Calculated properties

| compound | symmetry | system | theory | remark | hole conductivity effective mass (directional harmonic mean) [m_0] |
|---|---|---|---|---|---|
| lanthanum lutetium oxide (LaLuO3) | P3m1 | - | RPBE | - | 1.157 |
| sodium copper cadmium telluride (NaCuCdTe2) | P-4m2 | - | SCAN | - | 0.211 |
| Zr2GeSiO8 | I-4 | - | DFT-PBE | doubtful | 1.581 |
| K4Cl3Br | R-3m | +2% equibiaxial strain in (0001) | RPBE+D3 | - | 2.507 |